Relaxed structures from a DFT study of Ni on In's site at the P core of the 30° Shockley partial in InP (F-43m)

They can include metastable forms and reference structures, such as a clean host or a free molecule. Learned potentials proposed many of the starting structures, and made any amorphous part.

The defect in the dipole's cell (In287NiP288, net moment 3 μB), relaxed in r2SCAN:
576
Lattice="22.3452 -20.4671 0.9988 21.172 20.4671 -0.9253 0 0 16.707" pbc="T T T"
P 13.006 9.776 -0.405
In 27.542 7.228 -0.25
P 27.515 9.782 -0.253
In 15.432 10.62 -0.277
In 29.909 10.657 -0.337
P 15.468 13.187 -0.254
P 17.888 6.381 -0.228
P 25.14 6.375 -0.192
In 20.304 7.223 -0.19
P 20.284 9.78 -0.207
In 22.697 10.629 -0.201
P 22.706 13.186 -0.163
In 17.893 14.037 -0.175
In 25.113 14.04 -0.195
In 25.207 3.821 -0.129
P 17.969 16.598 -0.085
P 25.146 16.594 -0.112
In 20.397 17.468 -0.06
In 22.926 0.413 0.03
In 15.749 0.423 0.072
P 18.287 -3.827 0.212
In 20.691 -2.983 0.176
In 27.993 -2.987 0.242
In 13.524 -2.91 0.341
P 30.529 -7.238 0.395
P 32.973 -3.75 0.377
P 13.37 -0.353 0.367
In 11.179 -6.534 0.495
In 32.948 -6.338 0.487
P 11.237 -4.026 0.515
P 8.743 -7.272 0.624
In 6.368 -3.002 0.742
In 35.416 -2.949 0.841
P 6.443 -0.446 0.893
In 4.106 0.463 1.006
P 42.959 -0.439 1.093
In 40.566 0.427 1.153
P 4.418 3.002 1.243
P 35.63 -0.405 1.261
In 6.876 3.82 1.304
P 6.928 6.381 1.42
In 35.943 3.906 1.513
P 10.202 -0.51 1.649
P 35.971 6.45 1.556
In 9.373 7.183 1.614
P 11.871 2.665 1.674
P 33.535 3.138 1.706
In 31.142 7.295 1.705
P 31.131 9.837 1.733
In 11.796 10.657 1.663
In 14.215 3.738 1.83
P 14.221 6.323 1.758
P 28.76 6.391 1.832
In 16.64 7.193 1.848
P 16.645 9.762 1.82
In 26.316 10.642 1.842
In 28.812 3.835 1.896
P 21.522 6.376 1.904
In 23.931 7.227 1.897
P 23.909 9.784 1.884
In 19.064 10.619 1.879
P 19.092 13.182 1.915
P 26.324 13.199 1.877
In 21.508 14.04 1.934
P 31.289 -0.454 2.027
P 19.175 2.974 1.954
P 26.421 2.969 1.963
In 21.584 3.82 1.972
P 21.573 16.6 2.025
In 23.989 17.468 2
P 24.169 -0.443 2.117
In 19.321 0.423 2.139
In 26.565 0.415 2.083
In 21.945 -16.618 2.245
P 16.928 -0.425 2.19
Ni 12.201 0.43 2.181
P 19.532 -17.481 2.29
P 22.007 -14.06 2.333
In 24.427 -13.212 2.34
In 21.991 -6.39 2.343
P 21.924 -3.836 2.268
In 17.085 -2.973 2.306
In 24.335 -2.994 2.276
In 33.533 0.668 2.265
In 17.205 -13.18 2.395
P 24.446 -10.652 2.373
P 17.2 -10.629 2.426
In 19.61 -9.786 2.377
In 26.868 -9.812 2.418
P 19.58 -7.233 2.362
P 26.856 -7.25 2.388
P 14.694 -3.829 2.419
P 29.234 -3.842 2.363
In 31.656 -2.973 2.41
In 14.746 -6.377 2.452
In 29.279 -6.405 2.463
In 10.01 -2.983 2.479
P 31.73 -10.701 2.562
In 12.374 -9.804 2.568
P 12.356 -7.26 2.614
P 34.164 -7.229 2.602
In 7.555 -6.4 2.719
In 36.6 -6.412 2.822
P 7.607 -3.848 2.776
In 7.957 0.415 2.784
P 36.662 -3.846 2.91
In 39.111 -3.014 3.01
P 2.983 -0.439 3.099
P 39.371 -0.462 3.228
In 0.595 0.436 3.154
In 36.995 0.392 3.324
P 8.148 2.925 3.373
P 37.108 2.968 3.563
In 10.64 3.641 3.68
P 10.599 6.253 3.707
In 34.775 7.282 3.663
In 32.359 4.001 3.81
P 32.345 6.522 3.797
In 12.998 7.189 3.822
P 13.006 9.77 3.769
In 29.925 10.668 3.833
P 17.878 6.362 3.947
In 27.55 7.243 3.922
P 27.525 9.797 3.921
In 15.429 10.623 3.897
P 15.457 13.192 3.923
P 15.503 2.95 3.953
P 30.025 2.975 3.973
In 17.922 3.799 4.021
In 25.208 3.824 4.044
P 25.149 6.38 3.982
In 20.294 7.215 3.985
P 20.284 9.776 3.967
In 22.698 10.633 3.974
P 22.72 13.193 4.01
In 17.883 14.035 4.005
In 25.132 14.058 3.976
In 30.103 0.404 4.133
P 22.81 2.969 4.067
P 17.948 16.596 4.105
P 25.207 16.618 4.058
In 20.373 17.462 4.121
P 27.728 -0.457 4.209
P 13.095 -0.42 4.184
P 20.574 -0.436 4.211
In 15.549 0.394 4.203
In 22.966 0.418 4.198
P 23.135 -17.474 4.332
In 25.562 -16.616 4.338
In 18.332 -16.618 4.389
P 25.631 -14.058 4.432
In 20.802 -13.204 4.428
P 23.206 -7.242 4.439
P 18.312 -3.836 4.385
P 25.562 -3.848 4.384
In 20.71 -2.987 4.351
In 27.98 -3.002 4.426
P 18.39 -14.058 4.471
In 28.061 -13.219 4.497
P 28.091 -10.653 4.518
P 20.812 -10.645 4.464
In 16 -9.785 4.527
In 23.228 -9.8 4.458
P 15.97 -7.238 4.52
In 18.373 -6.386 4.454
In 25.625 -6.405 4.465
In 13.473 -2.924 4.485
P 13.601 -10.647 4.623
In 30.522 -9.814 4.629
P 30.532 -7.235 4.571
P 32.987 -3.747 4.553
In 11.114 -6.333 4.671
In 32.952 -6.337 4.663
P 11.061 -3.752 4.689
P 8.737 -7.25 4.798
In 6.455 -2.982 4.898
In 35.451 -2.99 5.005
P 6.769 -0.426 4.972
In 4.322 0.426 5.126
In 33.564 0.66 5.201
P 42.886 -0.444 5.284
P 35.811 -0.469 5.437
In 40.501 0.432 5.361
P 4.455 2.981 5.408
In 6.902 3.806 5.455
P 6.939 6.371 5.58
In 35.962 3.908 5.666
P 35.977 6.451 5.738
In 9.382 7.168 5.764
In 11.796 10.655 5.836
P 11.843 2.864 5.911
P 33.566 3.113 5.859
P 14.228 6.35 5.939
In 31.136 7.304 5.906
P 31.128 9.844 5.914
In 14.265 3.778 6.018
In 28.803 3.84 6.043
P 28.755 6.395 6.006
In 16.651 7.207 6.022
P 16.649 9.772 5.993
In 26.308 10.624 6.017
P 19.177 2.972 6.122
P 26.414 2.968 6.139
In 21.586 3.816 6.144
P 21.52 6.372 6.077
In 23.929 7.22 6.068
P 23.901 9.776 6.059
In 19.07 10.622 6.053
P 19.098 13.183 6.087
P 26.301 13.177 6.058
In 21.514 14.043 6.103
P 31.455 -0.396 6.201
P 21.582 16.603 6.188
In 23.996 17.48 6.152
P 16.929 -0.433 6.254
P 24.15 -0.446 6.311
In 19.326 0.42 6.261
In 26.539 0.415 6.289
In 21.932 -16.613 6.425
P 19.517 -17.477 6.47
P 22.002 -14.055 6.511
In 24.42 -13.201 6.517
P 24.445 -10.642 6.549
P 19.578 -7.233 6.547
In 21.989 -6.391 6.525
P 14.701 -3.848 6.536
P 21.921 -3.837 6.454
P 29.256 -3.823 6.538
In 17.089 -2.978 6.458
In 24.332 -2.997 6.458
In 12.139 0.355 6.47
In 17.21 -13.178 6.573
P 17.2 -10.628 6.613
In 19.611 -9.786 6.558
In 26.87 -9.803 6.597
P 26.864 -7.24 6.565
In 14.753 -6.396 6.607
In 29.289 -6.391 6.639
In 31.678 -2.931 6.58
P 31.735 -10.712 6.728
In 12.374 -9.811 6.703
P 12.356 -7.268 6.698
P 34.163 -7.231 6.778
In 7.529 -6.443 6.905
In 9.933 -3.093 6.915
In 36.596 -6.411 7.009
P 7.531 -3.9 6.996
P 36.648 -3.845 7.114
In 39.092 -2.997 7.197
P 3.017 -0.425 7.18
In 7.696 0.433 7.22
In 0.621 0.435 7.27
P 39.297 -0.439 7.442
In 36.91 0.467 7.571
P 8.095 2.956 7.578
P 9.952 -0.623 7.733
P 37.099 3.016 7.752
In 34.761 7.294 7.839
In 10.573 3.721 7.926
P 10.579 6.306 7.899
P 13.007 9.781 7.946
In 32.357 3.905 7.961
P 32.354 6.456 7.965
In 12.998 7.204 8.004
In 29.906 10.649 8.014
P 15.551 2.97 8.136
P 29.997 3.002 8.141
P 17.892 6.385 8.124
In 27.541 7.224 8.102
P 20.284 9.781 8.145
P 27.512 9.778 8.099
In 15.434 10.624 8.073
P 15.469 13.191 8.098
In 30.181 0.46 8.247
P 22.803 2.966 8.246
In 17.958 3.83 8.196
In 25.205 3.819 8.223
P 25.138 6.373 8.16
In 20.308 7.224 8.162
In 22.697 10.628 8.151
P 22.702 13.185 8.19
In 17.894 14.039 8.176
In 25.108 14.038 8.155
P 25.135 16.592 8.238
P 17.969 16.6 8.268
In 20.397 17.469 8.292
P 20.518 -0.431 8.389
P 27.792 -0.438 8.366
In 15.849 0.433 8.381
In 22.923 0.412 8.38
P 23.144 -17.475 8.496
In 25.571 -16.618 8.494
In 20.692 -2.981 8.528
P 13.51 -0.479 8.475
In 18.337 -16.609 8.575
P 25.636 -14.059 8.597
In 20.803 -13.2 8.609
P 20.817 -10.642 8.643
In 23.232 -9.796 8.638
P 23.212 -7.238 8.617
In 18.357 -6.381 8.632
In 25.631 -6.398 8.642
P 18.288 -3.827 8.563
P 25.573 -3.839 8.56
In 27.992 -2.987 8.597
P 18.392 -14.05 8.652
In 28.069 -13.229 8.663
P 28.093 -10.661 8.69
In 15.984 -9.781 8.707
P 15.949 -7.228 8.705
P 30.53 -7.242 8.745
P 32.974 -3.751 8.73
In 13.551 -3.027 8.652
P 13.573 -10.621 8.801
In 30.524 -9.822 8.797
In 11.178 -6.558 8.841
In 32.949 -6.339 8.839
P 11.227 -4.047 8.852
P 8.738 -7.28 8.975
In 6.355 -3.004 9.09
In 35.416 -2.949 9.194
P 6.402 -0.443 9.223
In 4.07 0.466 9.344
P 42.96 -0.438 9.444
In 40.566 0.427 9.506
P 35.632 -0.405 9.615
P 4.412 3.002 9.596
In 6.87 3.826 9.655
P 6.925 6.385 9.772
In 35.943 3.907 9.867
P 35.971 6.452 9.911
P 9.982 -0.637 9.978
In 9.366 7.193 9.962
In 11.797 10.66 10.016
P 11.893 2.92 10.067
P 33.535 3.138 10.06
P 14.244 6.38 10.114
In 31.141 7.294 10.058
P 31.13 9.836 10.086
In 14.302 3.819 10.192
In 28.81 3.834 10.249
P 28.759 6.39 10.185
In 16.666 7.224 10.202
P 16.654 9.785 10.174
P 23.904 9.779 10.237
In 19.074 10.63 10.232
In 26.311 10.63 10.195
P 26.308 13.185 10.23
P 19.179 2.975 10.307
P 26.419 2.968 10.317
In 21.588 3.82 10.325
P 21.522 6.376 10.258
In 23.931 7.223 10.25
P 19.095 13.191 10.269
In 21.511 14.045 10.287
P 31.289 -0.455 10.381
In 26.559 0.414 10.437
P 21.571 16.603 10.378
In 23.986 17.47 10.353
P 16.939 -0.423 10.541
P 24.161 -0.442 10.472
In 12.25 0.41 10.494
In 19.337 0.425 10.491
P 19.532 -17.481 10.643
In 21.944 -16.618 10.597
P 21.921 -3.833 10.623
In 24.333 -2.993 10.63
In 33.534 0.668 10.618
P 22.008 -14.06 10.686
In 24.427 -13.212 10.692
P 24.446 -10.651 10.726
In 19.609 -9.784 10.732
P 19.577 -7.23 10.718
P 26.857 -7.249 10.741
In 21.989 -6.388 10.698
P 29.235 -3.843 10.716
In 17.095 -2.975 10.658
In 17.204 -13.176 10.752
P 17.197 -10.623 10.787
In 26.869 -9.811 10.77
In 14.749 -6.391 10.809
In 29.281 -6.408 10.814
P 14.702 -3.838 10.775
In 9.97 -3.096 10.836
In 31.657 -2.974 10.763
P 31.73 -10.694 10.912
In 12.373 -9.807 10.922
P 12.354 -7.261 10.968
P 34.166 -7.226 10.954
In 7.536 -6.431 11.072
P 7.564 -3.882 11.13
In 36.601 -6.41 11.176
In 7.837 0.427 11.155
P 36.663 -3.845 11.263
In 39.113 -3.013 11.364
P 2.979 -0.437 11.454
In 0.591 0.435 11.508
P 39.375 -0.461 11.583
In 36.997 0.393 11.678
P 8.141 2.929 11.728
P 37.108 2.969 11.916
In 34.775 7.285 12.018
In 10.604 3.717 12.104
P 10.586 6.305 12.076
P 13.007 9.783 12.125
In 32.359 4.002 12.164
P 32.345 6.524 12.152
In 13.002 7.205 12.186
In 29.926 10.664 12.188
P 15.522 2.971 12.321
P 30.025 2.976 12.327
P 17.886 6.374 12.303
P 25.149 6.379 12.337
In 20.303 7.221 12.341
In 27.55 7.242 12.276
P 20.287 9.781 12.322
P 27.525 9.795 12.275
In 15.432 10.631 12.254
In 22.7 10.634 12.329
P 15.459 13.198 12.278
In 25.13 14.055 12.333
P 22.809 2.969 12.423
In 17.944 3.815 12.381
In 25.208 3.823 12.399
P 22.719 13.194 12.365
In 17.886 14.038 12.36
P 25.199 16.616 12.413
In 30.102 0.404 12.486
P 17.95 16.599 12.46
In 20.375 17.464 12.477
P 27.727 -0.457 12.561
P 20.561 -0.433 12.579
In 15.65 0.424 12.596
In 22.958 0.417 12.556
P 23.133 -17.474 12.684
In 18.333 -16.618 12.743
In 25.558 -16.615 12.691
P 18.308 -3.831 12.745
P 25.561 -3.848 12.737
In 20.709 -2.984 12.708
P 13.215 -0.42 12.741
P 18.391 -14.057 12.824
P 25.631 -14.057 12.785
In 20.803 -13.203 12.781
P 20.813 -10.645 12.817
In 23.229 -9.8 12.811
P 23.206 -7.242 12.792
In 18.37 -6.383 12.81
In 25.626 -6.405 12.819
In 13.475 -2.967 12.845
In 27.98 -3.003 12.779
In 28.059 -13.216 12.853
P 28.092 -10.651 12.87
In 15.997 -9.774 12.888
P 15.963 -7.223 12.893
P 30.532 -7.233 12.924
P 32.988 -3.746 12.907
P 13.6 -10.643 12.979
In 30.522 -9.812 12.984
In 11.114 -6.34 13.031
In 32.953 -6.336 13.017
P 11.057 -3.754 13.053
P 8.735 -7.253 13.152
In 6.446 -2.994 13.263
In 35.452 -2.99 13.359
P 6.751 -0.437 13.354
In 4.308 0.426 13.49
P 42.892 -0.443 13.644
In 33.565 0.661 13.555
In 40.505 0.431 13.717
P 35.812 -0.469 13.79
P 4.449 2.982 13.761
In 6.893 3.809 13.817
P 6.935 6.375 13.935
In 35.963 3.908 14.019
P 35.977 6.452 14.091
In 9.372 7.186 14.143
P 33.567 3.114 14.212
In 11.796 10.659 14.195
P 11.838 2.886 14.277
P 14.228 6.358 14.296
In 31.137 7.307 14.261
P 16.65 9.776 14.348
P 31.13 9.847 14.27
In 14.263 3.788 14.386
In 28.803 3.841 14.397
P 21.522 6.374 14.434
P 28.756 6.397 14.361
In 16.652 7.211 14.379
In 23.931 7.222 14.424
P 23.903 9.778 14.414
In 19.071 10.624 14.408
In 26.31 10.627 14.372
P 19.099 13.185 14.442
P 26.305 13.18 14.413
P 19.18 2.975 14.484
P 26.415 2.969 14.493
In 21.589 3.818 14.502
In 21.516 14.045 14.46
P 21.584 16.604 14.544
In 23.999 17.48 14.513
P 31.455 -0.395 14.553
In 19.32 0.424 14.643
In 26.538 0.416 14.642
P 16.919 -0.428 14.671
P 24.149 -0.445 14.666
P 19.518 -17.478 14.823
In 21.932 -16.614 14.779
P 21.921 -3.837 14.808
In 17.082 -2.976 14.819
In 24.332 -2.996 14.812
P 22.003 -14.056 14.865
In 17.21 -13.178 14.926
In 24.421 -13.201 14.872
P 24.447 -10.643 14.902
In 19.612 -9.786 14.912
P 19.578 -7.232 14.901
P 26.865 -7.24 14.918
In 21.99 -6.391 14.878
P 14.682 -3.806 14.934
P 29.256 -3.823 14.891
In 31.678 -2.931 14.933
P 17.201 -10.626 14.967
In 26.871 -9.803 14.951
In 14.743 -6.363 14.982
In 29.29 -6.391 14.993
In 12.131 0.412 14.976
P 31.731 -10.699 15.09
In 12.374 -9.804 15.06
P 12.355 -7.259 15.061
P 34.163 -7.228 15.134
In 7.535 -6.439 15.261
In 9.943 -3.07 15.295
In 36.597 -6.409 15.365
P 7.543 -3.896 15.351
P 36.649 -3.843 15.468
In 39.093 -2.997 15.552
P 3.028 -0.426 15.553
In 0.63 0.434 15.632
In 7.707 0.448 15.592
P 39.298 -0.439 15.796
In 36.911 0.467 15.924
P 8.102 2.968 15.927
P 9.959 -0.6 16.111
P 37.099 3.015 16.105
In 34.762 7.295 16.192
In 10.593 3.701 16.341
In 32.358 3.906 16.315
P 10.577 6.295 16.258
P 32.355 6.457 16.319
In 12.99 7.196 16.367
P 15.542 2.968 16.492
P 29.998 3.003 16.495
In 30.182 0.461 16.6
P 22.805 2.967 16.602
In 17.946 3.825 16.554
P 27.794 -0.437 16.717
P 20.524 -0.432 16.754
P 23.144 -17.476 16.851
In 18.338 -16.611 16.928
In 25.571 -16.619 16.851
P 25.575 -3.84 16.912
P 18.393 -14.053 17.004
P 25.635 -14.06 16.952
In 20.804 -13.201 16.962
In 28.068 -13.231 17.022
P 28.093 -10.662 17.045
P 20.818 -10.644 16.994
In 23.233 -9.797 16.99
P 23.214 -7.24 16.969
In 18.358 -6.38 16.986
In 25.632 -6.398 16.995
In 15.983 -9.778 17.059
P 15.949 -7.224 17.06
P 13.573 -10.62 17.154
In 30.521 -9.817 17.16
